Computed values

RPBE at r²SCAN's lattice gives B on Al's site next to interstitial N in wurtzite AlN in P63mc (charge +3, Cs symmetry) (remark: the structure may be metastable in r2SCAN) a shortest N–N bond length at the defect of 1.312 angstrom and an average B–N bond length over 3 bonds to the defect B of 1.464 angstrom.
r²SCAN predicts that the C_i–S_Mo defect pair in molybdenum in No. 229 (supercell: 108 sites, separation: 3.69 Å, shared host neighbors: none, Mo neighbors of C: 6) (remark: not checked against measurements; the interaction reaches far, so further shells and periodic images may matter) has a binding energy (positive for attraction) of 0.240 eV.
RPBE//rev-vdW-DF2 gives the reaction Ti(N(CH3)2)2Cl2* → Ti(N(CH3)2)2Cl* + Cl* on Al-terminated γ-TiAl(110) precovered with 17.5 Al per nm² (slab area 1.37 × 10⁻¹⁴ cm² per cell) (remark: the reactant is unbound in this method, so this means little) an activation barrier relative to the adsorbed reactant of 0.12 eV.
PBEsol ΔSCF on r²SCAN geometries predicts that the H_i–Na_Cu pair in copper(I) oxide in No. 224 (charge +1, atom: Cu with 2 O at 1.98 to 1.99 Å and 2 Cu at 2.37 to 2.58 Å, 2.6 Å from the defect) (remark: such values missed their lab check, which had only other elements) has a Cu 2p core-level binding energy shift from the defect-free crystal of 0.28 eV.
r²SCAN+rVV10//rev-vdW-DF2 predicts that the reaction Ru(C2H5)Cp(CO)2* → RuCp(CO)2* + C2H5* on Ru(10-15) precovered with 11.8 H per nm² (slab area 1.69 × 10⁻¹⁴ cm² per cell) (remark: the same calculation in rev-vdW-DF2 missed its lab check on clean surfaces' barriers) has an activation barrier relative to the adsorbed reactant of 0.49 eV and an energy of the activated complex relative to the reactant in the gas phase of -2.10 eV.
r²SCAN predicts that polar orthorhombic (Pca21) ZrO2 ((101) film at 0% biaxial strain, uniform polarization reversal through the tetragonal structure) (remark: not checked against measurements) has a ΔE_sw (switching barrier) of 42.0 meV per formula unit and a spontaneous polarisation along c, taken as half the switched charge of 51.7 μC cm⁻².
r²SCAN ΔSCF on r²SCAN+rVV10 geometries gives an F atom (bonded to H, and to W of the surface) of intact adsorbed HF on bare W(110) (coverage 0.88 per nm²) (remark: not checked against measurements; at best metastable, as a reacted form is lower) a F 1s BE shift (after adding the work function of the surface without adsorbates, reference: F attached to H in HF vapor) of -3.19 eV, a F 1s BE shift, initial-state part (adsorbate-free surface WF added, reference: F bonded to H in gas-phase HF) of 1.57 eV and an electronic relaxation part of the work-function-corrected fluorine 1s XPS shift vs. F attached to H in HF vapour (Φ of the adsorbate-free surface added) of -4.76 eV.
r²SCAN gives Si diffusion along the Σ11 (113)[1-10] symmetric tilt grain boundary in fcc Ir (remark: this method missed its lab check) an energy of substitutional Si relative to the lowest-energy Si configuration there of 0.00 eV and a relative stability of the Si_Ir–V_Ir pair (energy above the most stable Si state there) of 1.20 eV.
binary-encounter-Bethe (BEB) theory on G0W0 levels//ωB97X-D3(BJ) predicts that gaseous Rh(CO)(PMe3) (name: carbonyl(trimethylphosphine)rhodium) (remark: not checked against measurements) has a σ_ion (total, electron impact, 50 eV) of 23.6 Å², a σ_ion (total, electron impact, 70 eV) of 24.6 Å², a σ_ion (total, electron impact, 100 eV) of 23.8 Å², a σ_ion (total, electron impact, 200 eV) of 18.9 Å², a σ_ion (total, electron impact, 500 eV) of 11.1 Å² and a σ_ion (total, electron impact, 1000 eV) of 6.75 Å².
rev-vdW-DF2 gives the band of the Hf-O stretch of OH bonded to Ge and Hf (mixed with the antisymmetric Hf-Cl stretch of Cl bonded to Hf; one mode per cell) at the reacting site after the step O-H* + HfCl4 → O-HfCl3* + HCl on Ge(100)-2×1 saturated with one OH and one H per dimer (OH groups aligned on one side of the row) (computational cell 1.3 nm² in area) (remark: the product may have lower forms) an average interatomic distance in the bonds that stretch of 2.216 angstrom.
PBEsol (partly with r²SCAN force constants) + T-matrix gives the point defect Re_Si in diamond cubic silicon in No. 227 (charge state -1) (remark: not checked against measurements; from a small supercell, whose images affect the defect strongly) a lowest phonon resonance frequency (sharp or broad resonance) in the scattering phase shifts of 2.1 THz.
r²SCAN+rVV10 predicts that polar orthorhombic (Pca21) Hf0.5Zr0.5O2 with Mg on 6.25% of the cation sites and Ta on 12.5% of the cation sites (zero pressure, single Hf13Zr13Ta4Mg2O64 SQS realization, lowest switching path found with all atoms free to move independently, 32 f.u.) has a volume per cation at the transition state of 33.40 Å^3 and a calculated bandgap energy (at the transition state) of 4.12 eV.